Simulation summary

Within r2SCAN+rVV10, Si0.5Ge0.5(100)-(2×1), with one H on each dimer atom, after adsorbing 3.3 HF per nm² (1.23 nm² cell) (remark: a rebuilt layer, which a real surface needn't reach; from a provisional projection; one random arrangement of the alloy) is found to have an ICOHP before modification, averaged over the intact back bonds to the Ge and Si neighbors of surface Si that goes on to bind 1 added H of -5.39 eV and a bond-averaged ICOHP after surface treatment for the surviving backbonds to Ge and Si of a surface Si atom with 1 newly attached H of -5.53 eV. Within HISS, interstitial Ir in 4H-SiC (P63mc) (net spin 1 μB at charge 0 and 0 μB at charge -1) (remark: such values missed their lab check) is found to have a full width at half maximum of the emission band at 0 K for electron capture at charge 0 of 0.34 eV and an emission FWHM at 0 K for hole capture in charge state -1 of 0.31 eV. The complex formed by an As substitutional on Si and a N substitutional on O (AsSi–NO) in alpha-quartz SiO2 (P3221, No. 154) (charge -1, spin 1/2, about C1 symmetry, nucleus: O with 2 Si at 1.60 to 1.61 Å, 4.4 Å from the atom with the most spin) was studied in hybrid DFT (HSE06) (remark: this charge is never the stable one), where its ¹⁷O A-tensor eigenvalue of smallest magnitude equals -7.67 MHz, its intermediate-magnitude principal value of the ¹⁷O hyperfine tensor equals -7.83 MHz, its ¹⁷O principal hyperfine coupling constant (largest in magnitude) equals -10.6 MHz and its core contribution to the ¹⁷O Fermi contact term equals 0.50 MHz. gaseous Ir(acac)(C2H4) (name: (acetylacetonato)(ethylene)iridium) was studied in ωB97M-V without VV10//ωB97X-D3(BJ) (remark: not checked against measurements), where its isotropic static electronic polarizability equals 20.4 Å³. Within rev-vdW-DF2, oxygen outdiffusion at silicon-terminated tetragonal WSi2(112) (1.2 O atoms/nm², from the most stable subsurface site within 2.15 Å of the surface to the most stable surface site) (remark: not checked against measurements; a host atom moved far off its site) is found to have an overall energy barrier without zero-point correction of 0.02 eV, a ΔZPE‡ of -0.02 eV and a prefactor of the rate constant at 300 °C of 6.6e+12 s⁻¹. tetragonal (P42/nmc) Hf0.5Zr0.5O2 with Ce on 12.5% of the cation sites (clamped to the polar phase's (001) plane at 0% biaxial strain, in its own lowest orientation, one quasi-random Hf14Zr14Ce4O64 cell) was studied in r2SCAN+rVV10, where its Born effective charge Z* of Ce (average) equals 5.41 e, its Born effective charge Z* of Hf (average) equals 5.36 e, its Born effective charge Z* of Zr (average) equals 5.45 e and its Born effective charge Z* of O (average) equals -2.70 e. Within TASK on r2SCAN geometries, Si:C (Fd-3m, [C] = 3.9×10²⁰ cm⁻³, 0.781% of Si sites) (neutral dopants in a periodic supercell, undoped r2SCAN lattice parameters, without SOC) (remark: not checked against measurements) is found to have a conduction band velocity normalized to the undoped band's at the level one electron per dopant would reach (corrected for the dopant array's band folding) of 0.97, an unfolded conduction-band spectral weight at the Fermi level expected for one electron per dopant of 91 %, a C contribution to the conduction band at the energy reached by filling it with one electron per dopant of 1.8 % and a projection of the pristine host conduction band onto the atom the dopant replaces, at the Fermi energy assuming one electron per dopant of 0.8 %. Within DFT (r2SCAN), an In atom (bonded to 5 O; 3.95 Å from the defect) at interstitial H (charge +1; as a hydroxyl; nearest metals In at 2.4 Å, In at 2.6 Å, Ga at 2.9 Å, In at 3.0 Å and Ga at 3.1 Å) in amorphous InGaZnO4 (remark: such values missed their lab check, which had only other elements; a learned potential made the glass) is found to have a QCC C_Q for In-115 of -172 MHz and an EFG tensor asymmetry of 0.73. An In atom (neighbours O at 2.05, 2.08, 2.20 and 2.29 Å; nearest metal In at 3.23 Å; 1.92 Å from the defect) with the most spin in its sphere at an O vacancy (charge +1; the missing O was bonded to 2 In and 1 Ga; nearest metals In at 1.9 Å, In at 2.1 Å, Ga at 2.3 Å, In at 3.3 Å and In at 3.7 Å) in non-crystalline In–Ga–Zn oxide with [In]:[Ga]:[Zn] = 3:1:2 was studied in LAK on r2SCAN geometries (remark: a learned potential made the glass; it may ionize in a larger cell; this form is never the stable one in HSE06), where its s-orbital spin population in the atom's PAW sphere equals 0.055 electrons, its p-electron spin moment of the atom within its PAW sphere equals 0.061 electrons and its atomic d spin population ρ_d within the PAW radius equals 0.013 electrons. Within scalar-relativistic r2SCAN, a neutral He atom interacting with a neutral Ir atom in vacuum (lowest state found, a positive value means Ir is the positive end of the dipole) is found to have a μ at 0.8 Å separation of 1.15 D, a μ at 0.9 Å separation of 1.00 D, a μ at 1 Å separation of 0.83 D, a μ at 1.1 Å separation of 0.64 D, a μ at 1.2 Å separation of 0.46 D and a μ at 1.3 Å separation of 0.29 D. Within r2SCAN with HSE06 band edges, an As substitutional on Y (AsY) in cubic Y2O3 (8a site, CN = 6 (O), d_avg = 2.28 Å) (remark: the host's gap may be too narrow) is found to have a (0/2+) CTL above the VBM of 2.48 eV, a (0/2+) CTL below the CBM of 3.17 eV, a (2-/0) CTL above the VBM of 4.38 eV and a (2-/0) CTL below the CBM of 1.28 eV. the Σ5 (430)/(100)[001] asymmetric tilt grain boundary in CsCl-type RuAl was studied in DFT (r2SCAN) (remark: not checked against measurements), where its grain boundary energy per unit area equals 1.413 J m-2 and its V_exc per unit area equals 0.27 Å.